First-principles data

| Formula | System | Functional | Remark | Result |
|---|---|---|---|---|
| amorphous SiO2 with 4.1 OH per nm² | dichlorobis(cyclopentadienyl)hafnium adsorbed on a full inhibitor layer of acetic acid (bound by AcOH + OH* → C2H3O2* + H2O; 3.4 per nm²), 1.45 nm² cell | transition-state theory on ωB97M-V//r²SCAN+rVV10 | not checked against measurements; one patch of a glass that a learned potential made; the slab has a lower form; with estimated vibrations | Arrhenius E<sub>a</sub> for molecular desorption at 250 °C 0.94 eV; common logarithm of k<sub>des</sub> in s⁻¹ for the molecularly adsorbed species leaving intact at 150 °C 6.4; common logarithm of k<sub>des</sub> in s⁻¹ for the molecularly adsorbed species leaving intact at 250 °C 8.6; common logarithm of k<sub>des</sub> in s⁻¹ for the molecularly adsorbed species leaving intact at 350 °C 10.0 |
| clean (110) facet of W | trimethylaluminium adsorbed on a full inhibitor layer of bis(dimethylamino)dimethylsilane (bound by SiMe2(NMe2)2 → SiC4H12N* + C2H6N*; 1.3 per nm²), supercell area of 1.48 nm² | transition-state theory on r²SCAN+rVV10 | not checked against measurements; with estimated vibrations | Arrhenius E<sub>a</sub> for molecular desorption at 250 °C 0.45 eV; log10 of the frequency factor for molecular desorption in s⁻¹ at 250 °C 15.9; common logarithm of k<sub>des</sub> in s⁻¹ for the molecularly adsorbed species leaving intact at 150 °C 10.5; common logarithm of k<sub>des</sub> in s⁻¹ for the molecularly adsorbed species leaving intact at 250 °C 11.6; common logarithm of k<sub>des</sub> in s⁻¹ for the molecularly adsorbed species leaving intact at 350 °C 12.3 |
| chlorinated m-HfO<sub>2</sub>(-111) (2.3 terminal Cl/nm², 6.9 bridging Cl/nm²) | MoCl5 adsorbed, supercell area of 1.31 nm² | transition-state theory on HSE06-D3(BJ)//r²SCAN+rVV10 | not checked against measurements; includes the strain of a crowded layer | Arrhenius E<sub>a</sub> for molecular desorption at 250 °C 0.71 eV; common logarithm of k<sub>des</sub> in s⁻¹ for the molecularly adsorbed species leaving intact at 150 °C 8.7; common logarithm of k<sub>des</sub> in s⁻¹ for the molecularly adsorbed species leaving intact at 250 °C 10.4; common logarithm of k<sub>des</sub> in s⁻¹ for the molecularly adsorbed species leaving intact at 350 °C 11.4; common logarithm of k<sub>des</sub> in s⁻¹ for the molecularly adsorbed species leaving intact at 450 °C 12.2 |
| bare Ru(0001) | tetrakis(dimethylamido)hafnium adsorbed on a full inhibitor layer of trimethoxy(propyl)silane (bound by Si(nPr)(OMe)3 → SiC6H15O3* + ½ H2; 1.9 per nm²), less one molecule per cell,, 1.57 nm² cell | transition-state theory on r²SCAN+rVV10 | not checked against measurements; with estimated vibrations | Arrhenius E<sub>a</sub> for molecular desorption at 250 °C 2.14 eV; log10 of the frequency factor for molecular desorption in s⁻¹ at 250 °C 23.6; common logarithm of k<sub>des</sub> in s⁻¹ for the molecularly adsorbed species leaving intact at 150 °C -1.9; common logarithm of k<sub>des</sub> in s⁻¹ for the molecularly adsorbed species leaving intact at 250 °C 3.0; common logarithm of k<sub>des</sub> in s⁻¹ for the molecularly adsorbed species leaving intact at 350 °C 6.3 |
| amorphous Si3N4 with 4.3 NH2 and 4.3 NH per nm² | tetrakis(dimethylamido)hafnium adsorbed on a full inhibitor layer of CF3COOH (bound by CF3COOH + NH2* → C2O2F3* + NH3; 3.4 per nm²), 1.16 nm² cell | transition-state theory on ωB97M-V//r²SCAN+rVV10 | not checked against measurements; one patch of a glass that a learned potential made; the slab has a lower form; with estimated vibrations | Arrhenius E<sub>a</sub> for molecular desorption at 250 °C 0.78 eV; common logarithm of k<sub>des</sub> in s⁻¹ for the molecularly adsorbed species leaving intact at 150 °C 9.8; common logarithm of k<sub>des</sub> in s⁻¹ for the molecularly adsorbed species leaving intact at 250 °C 11.6; common logarithm of k<sub>des</sub> in s⁻¹ for the molecularly adsorbed species leaving intact at 350 °C 12.8 |
| bare Cu(111) | RuO4 adsorbed on a full inhibitor layer of 1,2,4-triazole (bound by triazole → C2H2N3* + ½ H2; 5.4 per nm²), 1.48 nm² cell | transition-state theory on optB88-vdW//r²SCAN+rVV10 | not checked against measurements; it binds more strongly between the inhibitors; with estimated vibrations | Arrhenius E<sub>a</sub> for molecular desorption at 250 °C 0.43 eV; common logarithm of k<sub>des</sub> in s⁻¹ for the molecularly adsorbed species leaving intact at 150 °C 10.3; common logarithm of k<sub>des</sub> in s⁻¹ for the molecularly adsorbed species leaving intact at 250 °C 11.3; common logarithm of k<sub>des</sub> in s⁻¹ for the molecularly adsorbed species leaving intact at 350 °C 11.9 |
| bare TiN(100) | tricarbonyl(trimethylenemethane)ruthenium adsorbed on a full inhibitor layer of butyltrihydroxysilane (bound by Si(nBu)(OH)3 → SiC4H11O3* + ½ H2; 5.6 per nm²), less one molecule per cell,, 1.78 nm² cell | transition-state theory on r²SCAN+rVV10 | not checked against measurements; with estimated vibrations | Arrhenius E<sub>a</sub> for molecular desorption at 250 °C 0.55 eV; log10 of the frequency factor for molecular desorption in s⁻¹ at 250 °C 17.6; common logarithm of k<sub>des</sub> in s⁻¹ for the molecularly adsorbed species leaving intact at 150 °C 11.0; common logarithm of k<sub>des</sub> in s⁻¹ for the molecularly adsorbed species leaving intact at 250 °C 12.3; common logarithm of k<sub>des</sub> in s⁻¹ for the molecularly adsorbed species leaving intact at 350 °C 13.1 |
| non-crystalline Al<sub>2</sub>O<sub>3</sub> with 7.2 surface OH groups per square nanometer | H2O adsorbed on a full inhibitor layer of butylphosphonic acid (bound by BuPO3H2 + OH* → PC4H10O3* + H2O; 5.4 per nm²), supercell area of 1.11 nm² | transition-state theory on optB88-vdW//r²SCAN+rVV10 | r2SCAN+rVV10 missed its lab check on layers' densities and losses; one patch of a glass that a learned potential made; the reference surface relaxed to a lower form; the slab has a lower form | Arrhenius E<sub>a</sub> for molecular desorption at 250 °C 0.34 eV; common logarithm of k<sub>des</sub> in s⁻¹ for the molecularly adsorbed species leaving intact at 150 °C 11.8; common logarithm of k<sub>des</sub> in s⁻¹ for the molecularly adsorbed species leaving intact at 250 °C 12.6; common logarithm of k<sub>des</sub> in s⁻¹ for the molecularly adsorbed species leaving intact at 350 °C 13.1 |